First-principles data

* monoclinic HfO2 (space group P2_1/c, no. 14), Ta_i, net spin 1 μB at charge +2 and 0 μB at charge +1: HSE06 (remark: such energies were too low in their lab check) vertical emission energy if radiative (electron capture at charge +2) 0.86 eV, vertical photoionization energy (electron release from charge +1) 2.36 eV